{"formula": "Pt3Ag", "sg": "R-3m", "case": "(11-20) surface, 6.9 Å film", "xc": "r2SCAN+SOC", "calculated energy band gap [eV]": 0.00}
{"formula": "LaRuIn4", "sg": "Pmma", "xc": "r2SCAN", "E_f [eV/atom]": -0.46}
{"formula": "Ba2LiAg3In4", "sg": "P-4m2, No. 115", "xc": "PET-OMat-S (machine-learned potential)", "E_f [eV/atom]": -0.30}
{"formula": "CoNi3Al4", "sg": "Pmmm, No. 47", "case": "lithium atom occupying a nickel lattice site (site 2 of 2), on 1 of 12 sublattice sites", "xc": "HSE06", "remark": "doubtful: the cells may be in different spin or electronic states, so their differences needn't come from the stated change", "average DOS within approximately ±0.4 eV of the Fermi level [states/eV per atom]": 0.225, "total spin moment per cell [Bohr magnetons]": 7.831}
{"formula": "RbO4Br", "sg": "Pnma, No. 62", "case": "(100) surface plane, 14.1 Å thick film", "xc": "MGGAC", "electron affinity χ [eV]": 2.60}
{"formula": "ordered Cd0.5Hg0.5Te", "sg": "Pnma, No. 62", "case": "(001) surface plane, 18.0 Å thick film", "xc": "HSE12s", "electron affinity χ [eV]": 3.82}
{"formula": "CuAgZnGeSe4", "sg": "C2", "xc": "optPBE-vdW", "remark": "doubtful: it includes the strain energy of another functional's geometry", "energy of mixing ΔE_mix (reference states: Ag2ZnGeSe4 and Cu2ZnGeSe4, both in space group I-42m) [meV atom⁻¹]": 5.129}
{"formula": "MgSe", "sg": "R3m", "case": "P substituting for Se (site 3 of 3), 1 in 12", "xc": "r2SCAN+D3(BJ)", "total spin moment per cell [Bohr magnetons]": 1, "maximum site-projected spin moment [Bohr magnetons]": 0.311}
{"formula": "AlAsSe3", "sg": "C2/m, No. 12", "case": "neutral interstitial argon atom, 30-site supercell", "xc": "GW (G0W0@r2SCAN)", "calculated widest band gap in the vicinity of the Fermi level [eV]": 1.905, "calculated gap between the highest occupied and lowest unoccupied levels [eV]": 1.905}
{"formula": "V12GaCoRh2", "sg": "Fm-3, No. 202", "xc": "PBEsol", "E_f [eV/atom]": -0.27}
{"formula": "Sr4Te3", "sg": "R-3m, No. 166", "case": "(10-11) surface plane, 11.9 Å thick film", "xc": "HSE06", "remark": "doubtful: it includes the strain energy of another functional's geometry", "surface formation energy [J/m2]": 0.73}
{"formula": "KNaLiNiO2", "sg": "I-4m2, No. 119", "xc": "HISS", "V/N [Å3/atom]": 14.7}
{"formula": "TiAl12", "sg": "Im-3", "case": "(001) surface, 11.4 Å film", "xc": "PBEsol", "WF [eV]": 4.22}
{"formula": "ScNbGe", "sg": "P4/nmm, No. 129", "case": "(001) surface plane, 22.1 Å thick film", "xc": "r2SCAN", "mean nearest-neighbour (NN) spacing [angstrom]": 2.795, "extent of the slab's atomic coordinates along the surface normal [angstrom]": 19.78, "shortest interatomic distance d_min [angstrom]": 2.774}
{"formula": "Y6C2NTe3", "sg": "C2/m, No. 12", "case": "(010) surface plane, 5.6 Å thick film", "xc": "SOGGA", "WF [eV]": 3.29}
{"formula": "CrPd2Au6", "sg": "C2/m, No. 12", "xc": "PET-OMat-S (machine-learned potential)", "remark": "not the ground state", "V/N [Å3/atom]": 17.0}
{"formula": "H4NBr phase III", "case": "2D form, 1L nanosheet", "xc": "rev-vdW-DF2", "electron effective mass m* [m_0]": 0.55}
{"formula": "ZrTaNbMoS8", "sg": "Pmm2, No. 25", "xc": "HSE06+D3(BJ)", "E_f [eV/atom]": -1.27}
{"formula": "Cu3As2O8", "sg": "P-1, No. 2", "case": "molybdenum atom occupying an arsenic lattice site, on 1 of 4 sublattice sites", "xc": "r2SCAN", "remark": "not the ground state", "maximum site-projected spin moment [Bohr magnetons]": 0.661}
{"formula": "Rb2MgFeH6", "sg": "P-3m1, No. 164", "case": "(11-20) surface plane, 9.0 Å thick film", "xc": "r2SCAN", "surface formation energy [J/m2]": 0.38}
{"formula": "Al6N5P", "sg": "P31m", "case": "neutral N vacancy (site 2 of 2), 36-atom cell", "xc": "r2SCAN", "total spin moment per cell [Bohr magnetons]": 1, "maximum site-projected spin moment [Bohr magnetons]": 0.083}
{"formula": "ordered Cs0.75K0.25NaSe0.5Te0.5", "sg": "I4mm, No. 107", "xc": "PBEsol", "ρ [g/cm3]": 3.754, "mean nearest-neighbour (NN) spacing [angstrom]": 3.222, "a [angstrom]": 7.086, "unit cell dimension c [angstrom]": 16.61, "K–neighbour distance averaged over the 9 closest atoms [angstrom]": 3.759, "Cs–neighbour distance averaged over the 9 closest atoms [angstrom]": 3.772}
{"formula": "tetragonal palladium sulfide", "case": "iron atom occupying a palladium lattice site (site 2 of 3), on 1 of 16 sublattice sites", "xc": "r2SCAN", "a [angstrom]": 6.456, "unit cell dimension c [angstrom]": 6.643, "lattice volume change on a per-atom basis [%]": -0.446}
{"formula": "ordered PbSn2Te0.5S0.5Se2", "sg": "Cmmm, No. 65", "xc": "r2SCAN-L", "calculated energy band gap [eV]": 0.00}
{"formula": "YCu3Ga2", "sg": "P63/mmc, No. 194", "case": "silicon atom occupying a gallium lattice site, on 1 of 12 sublattice sites", "xc": "PBEsol", "ΔE_sub [eV]": -0.38}
{"formula": "SrPd2Al", "sg": "Pmmn, No. 59", "xc": "r2SCAN", "average DOS within approximately ±0.2 eV of the Fermi level [states/eV per atom]": 0.315}
{"formula": "InAlGaAs2Sb", "sg": "P1, No. 1", "xc": "PET-OMAD-S (machine-learned potential)", "polycrystalline longitudinal elastic wave velocity vl [km/s]": 4.290, "polycrystalline shear wave velocity [km/s]": 2.372, "elastic-constant Debye temperature TD [K]": 264.2}
{"formula": "Fr2As3", "sg": "Fmmm, No. 69", "xc": "r2SCAN", "hole effective mass (harmonic mean over directions) [m_0]": 0.631}
{"formula": "Fr2CuF5", "sg": "P4/mmm, No. 123", "xc": "r2SCAN+D3(BJ)", "E_f [eV/atom]": -2.38}
{"formula": "ordered Cu2CdSn0.5Si0.5SSe3", "sg": "Cm, No. 8", "xc": "PET-OMAD-S+D3(BJ) (machine-learned potential)", "E_f [eV/atom]": -0.34}
{"formula": "SnGe3Se3Te", "sg": "R3m", "case": "(11-20) surface, 8.1 Å film", "xc": "HISS+SOC", "calculated energy band gap [eV]": 1.35}
{"formula": "Sr2AgBi", "sg": "Fm-3m, No. 225", "case": "(110) surface plane, 5.6 Å thick film", "xc": "HSE12s", "remark": "doubtful: it includes the strain energy of another functional's geometry", "surface formation energy [J/m2]": 0.51}